Computed values

Crystal; Space group; Case; Functional; Remark; Result
bixbyite yttrium oxide; -; Al_{Y}-O_{i}, charge +1, spin 1/2, on the Y site with 6 O at a mean 2.28 Å, about C1 symmetry, nucleus: O with 4 Y at 2.23 to 2.33 Å, 2.78 Å from the atom with the most spin; HSE; this charge is never the stable one; "a_iso(¹⁷O) -6.41 MHz; ¹⁷O dipolar hyperfine coupling T (A∥ = a_iso + 2T) -6.73 MHz; e²qQ/h for ¹⁷O 0.61 MHz; asymmetry parameter of the electric-field-gradient (EFG) tensor 0.67; net unpaired spin inside the atomic Voronoi polyhedron 0.036 electrons; local s-channel spin population (PAW-sphere projection) 0.001 electrons"
zinc oxide; -; Ag_{Zn}-Ga_{Zn}, charge +1, spin 1/2, about C1 symmetry, nucleus: O with 3 Zn at 1.93 to 1.99 Å and 1 Ag at 2.08 Å, 2.08 Å from the atom with the most spin; DD-PBE0 on HSE06 geometries; -; "a_iso(¹⁷O) -20.3 MHz; ¹⁷O dipolar hyperfine coupling T (A∥ = a_iso + 2T) -23.8 MHz; e²qQ/h for ¹⁷O -1.87 MHz; net unpaired spin inside the atomic Voronoi polyhedron 0.141 electrons"
corundum (alumina); -; C_{Al}-Zn_{Al}, charge +3, spin 3/2, about C3 symmetry, nucleus: O with 4 Al at 1.87 to 2.00 Å, 2.28 Å from the atom with the most spin, mean of 3 alike; PBEsol on HSE06 geometries; "a state with opposed spins is lower; the ground state is unsure"; "a_iso(¹⁷O) -6.78 MHz; ¹⁷O dipolar hyperfine coupling T (A∥ = a_iso + 2T) -9.74 MHz; e²qQ/h for ¹⁷O 3.20 MHz; net unpaired spin inside the atomic Voronoi polyhedron 0.178 electrons"
monoclinic ZrO2; P21/c; Hf on Zr's site next to Ta on Zr's site, charge 0, spin 1/2, about C1 symmetry, nucleus: O with 1 Ta at 2.01 Å and 2 Zr at 2.10 to 2.16 Å, 2.01 Å from the atom with the most spin; DD-PBE0 on HSE06 geometries; -; "a_iso(¹⁷O) 4.28 MHz; ¹⁷O dipolar hyperfine coupling T (A∥ = a_iso + 2T) -2.60 MHz; e²qQ/h for ¹⁷O -1.48 MHz; net unpaired spin inside the atomic Voronoi polyhedron 0.026 electrons"
m-hafnium oxide; -; Y_{Hf}-Y_{Hf}, charge -1, spin 1/2, about C1 symmetry, nucleus: O with 1 Hf at 2.09 Å and 2 Y at 2.26 to 2.33 Å, with the most spin; DD-PBE0 on HSE06 geometries; a lower, rearranged state exists; "a_iso(¹⁷O) -39.2 MHz; ¹⁷O dipolar hyperfine coupling T (A∥ = a_iso + 2T) -120 MHz; e²qQ/h for ¹⁷O -14.9 MHz; net unpaired spin inside the atomic Voronoi polyhedron 0.812 electrons"
rutile TiO2; P42/mnm; Pd on Ti's site, charge -2, spin 1, about D2h symmetry, nucleus: O with 2 Ti at 1.86 Å and 1 Pd at 2.16 Å, 2.16 Å from the atom with the most spin, mean of 4 alike; r2SCAN on HSE06 geometries; in a test radical the isotropic part was over 25% off the all-electron value; "a_iso(¹⁷O) -29.8 MHz; ¹⁷O dipolar hyperfine coupling T (A∥ = a_iso + 2T) -7.01 MHz"
α-quartz silica; P3_221; C_{O}-Zr_{Si}, charge +1, spin 1/2, about C1 symmetry, nucleus: O with 2 Si at 1.60 to 1.61 Å, 3.12 Å from the atom with the most spin; PBEsol on HSE06 geometries; a lower, rearranged state exists; "a_iso(¹⁷O) -4.77 MHz; ¹⁷O dipolar hyperfine coupling T (A∥ = a_iso + 2T) -1.11 MHz; e²qQ/h for ¹⁷O -5.05 MHz; net unpaired spin inside the atomic Voronoi polyhedron 0.011 electrons"
HfZrO4; Pc; Al on Hf's site next to La on Hf's site, polar orthorhombic phase, Hf and Zr in alternate (001) planes, charge -1, spin 1/2, about C1 symmetry, nucleus: O with 1 Al at 1.88 Å, 1 Zr at 2.28 Å and 1 La at 2.60 Å, with the most spin; PBEsol on HSE06 geometries; this charge is never the stable one; "a_iso(¹⁷O) -38.1 MHz; ¹⁷O dipolar hyperfine coupling T (A∥ = a_iso + 2T) -79.6 MHz; e²qQ/h for ¹⁷O -7.67 MHz; net unpaired spin inside the atomic Voronoi polyhedron 0.526 electrons"
HfSiO4; I41/amd; Si on Hf's site next to a vacancy of O, charge +1, spin 1/2, about Cs symmetry, nucleus: O with 1 Si at 1.63 Å and 2 Hf at 2.09 to 2.31 Å, 3.27 Å from the atom with the most spin, mean of 2 alike; r2SCAN on HSE06 geometries; "this charge is never the stable one; in a test radical the isotropic part was over 25% off the all-electron value"; "a_iso(¹⁷O) -4.68 MHz; ¹⁷O dipolar hyperfine coupling T (A∥ = a_iso + 2T) -1.81 MHz"
argutite (germanium dioxide); -; point defect Os_{Ge}, charge +1, spin 3/2, about D2h symmetry, nucleus: O with 2 Ge at 1.90 to 1.95 Å and 1 Os at 1.93 Å, 1.93 Å from the atom with the most spin, mean of 4 alike; PBEsol on HSE06 geometries; "the ground state is unsure; not a gapped ground state in this method"; "a_iso(¹⁷O) -1.77 MHz; ¹⁷O dipolar hyperfine coupling T (A∥ = a_iso + 2T) -5.83 MHz; e²qQ/h for ¹⁷O 6.23 MHz; net unpaired spin inside the atomic Voronoi polyhedron 0.165 electrons"
magnesium oxide; -; point defect Zn_{Mg}, charge +1, spin 1/2, about D2h symmetry, nucleus: O with 5 Mg at 2.09 to 2.11 Å and 1 Zn at 2.13 Å, 2.94 Å from the atom with the most spin, mean of 2 alike; DD-PBE0 on HSE06 geometries; -; "a_iso(¹⁷O) 4.65 MHz; ¹⁷O dipolar hyperfine coupling T (A∥ = a_iso + 2T) -2.54 MHz; e²qQ/h for ¹⁷O -1.50 MHz; net unpaired spin inside the atomic Voronoi polyhedron 0.010 electrons"
β-Ga2O3; C2/m; Ca on Ga's site, charge +1, spin 1, on the Ga site with 6 O at a mean 2.00 Å, about C1 symmetry, nucleus: O with 3 Ga at 1.84 to 1.98 Å, 2.73 Å from the atom with the most spin; HSE; -; "a_iso(¹⁷O) -9.55 MHz; ¹⁷O dipolar hyperfine coupling T (A∥ = a_iso + 2T) -7.87 MHz; e²qQ/h for ¹⁷O 3.75 MHz; asymmetry parameter of the electric-field-gradient (EFG) tensor 0.54; net unpaired spin inside the atomic Voronoi polyhedron 0.089 electrons; local s-channel spin population (PAW-sphere projection) 0.003 electrons"